Calculated properties

[r²SCAN] gallium zinc oxide (amorphous, 1 Ga per 5 Zn), Zn atom (bonded to 4 O at 1.91 to 2.16 Å), quenched structure 3, no defects (remark: such values missed their lab check; a learned potential made the glass): quadrupole coupling C_Q of ⁶⁷Zn = 20.9 MHz, field-gradient asymmetry η = 0.79
[LAK on r2SCAN geometries] amorphous 2:1:3 indium-gallium-zinc oxide, Zn atom (with a share of the trapped electrons; neighbours O at 1.95 and 2.04 Å; H at 1.74 Å; nearest metal In at 2.57 Å; 1.15 Å from the defect) at an O vacancy holding one H (charge -1; as H on metal; the missing O was bonded to 1 In and 2 Zn; nearest metals Zn at 1.2 Å, In at 1.8 Å, Zn at 2.0 Å, Zn at 3.2 Å and Zn at 3.3 Å) (remark: such values missed their lab check; a learned potential made the glass; it may ionize in a larger cell; metals trap two of the electrons, and in HSE06 such forms are almost never as stable as charge +1): quadrupole coupling C_Q of ⁶⁷Zn = -17.7 MHz, field-gradient asymmetry η = 0.29
[LAK on r2SCAN geometries] indium zinc oxide (amorphous, 1 In per 5 Zn), Zn atom (bonded to 5 O; 3.59 Å from the defect) at an O vacancy holding one H (charge -1; as H on metal; the missing O was bonded to 1 In and 3 Zn; nearest metals Zn at 1.8 Å, Zn at 2.0 Å, Zn at 2.2 Å, In at 2.7 Å and Zn at 3.0 Å) (remark: such values missed their lab check; a learned potential made the glass; it may ionize in a larger cell; metals trap two of the electrons, and in HSE06 such forms are almost never as stable as charge +1; includes a lasting rearrangement of the glass): quadrupole coupling C_Q of ⁶⁷Zn = -20.6 MHz